Computed values

At the MACE-MPA-0 (machine-learned potential) level, FeNiB2 (Imma, #74) shows an energy difference ΔE with respect to the I-4m2 ordered configuration of 17.82 meV atom⁻¹. According to PET-OMat-S (machine-learned potential), InGa2N3 (C2221, #20) has an energy difference ΔE with respect to the I-4m2 ordered configuration of -7.983 meV atom⁻¹. At the PBEsol level, Ti3Pt3Ge2Si (C2221, #20) (remark: doubtful: it includes the strain energy of another functional's geometry) shows an energy difference ΔE with respect to the I-4m2 ordered configuration of -1.278 meV atom⁻¹. According to RPBE+D3, Ga3As2Sb (C222) (remark: doubtful: it includes the strain energy of another functional's geometry) has an energy difference ΔE with respect to the I-4m2 ordered configuration of -1.001 meV atom⁻¹. According to PBE, InGa2As3 (C222) has an energy difference ΔE with respect to the I-4m2 ordered configuration of -0.542 meV atom⁻¹. According to r²SCAN+D4, Hg3SeTe2 (C222, #21) (remark: doubtful: it includes the strain energy of another functional's geometry) has an energy difference ΔE with respect to the I-4m2 ordered configuration of -0.012 meV atom⁻¹. At the PBEsol level, In3P2Sb (C222, #21) shows an energy difference ΔE with respect to the I-4m2 ordered configuration of -0.639 meV atom⁻¹. At the PBE0 level, GeSc2Te4 (Fmmm, #69) (remark: doubtful: it includes the strain energy of another functional's geometry) shows an energy difference ΔE with respect to the I-4m2 ordered configuration of 37.44 meV atom⁻¹. At the PBE level, CaMgNH (I41md, #109) shows an energy difference ΔE with respect to the I-4m2 ordered configuration of -19.41 meV atom⁻¹. At the r²SCAN level, In2AlSb3 (C2221, #20) shows an energy difference ΔE with respect to the I-4m2 ordered configuration of -5.714 meV atom⁻¹. According to RPBE, MgZn2O3 (C222, #21) (remark: doubtful: it includes the strain energy of another functional's geometry) has an energy difference ΔE with respect to the I-4m2 ordered configuration of -1.875 meV atom⁻¹. At the AM05 level, Zn3SeTe2 (I-4m2, #119) (ordered Imm2 structure) (remark: doubtful: it includes the strain energy of another functional's geometry) shows an energy difference ΔE with respect to the I-4m2 ordered configuration of -0.001 meV atom⁻¹. According to PBEsol, Al3As2Sb (I-4m2) (Imm2 order) has an energy difference ΔE with respect to the I-4m2 ordered configuration of -0.002 meV atom⁻¹. According to PW91, PbSi2Ge3 (C222, #21) (remark: doubtful: it includes the strain energy of another functional's geometry) has an energy difference ΔE with respect to the I-4m2 ordered configuration of -0.793 meV atom⁻¹. At the LAK level, ordered Hf0.25Zr0.25Ti0.5N (Cmme, #67) (remark: doubtful: it includes the strain energy of another functional's geometry) shows an energy difference ΔE with respect to the I-4m2 ordered configuration of -5.291 meV atom⁻¹.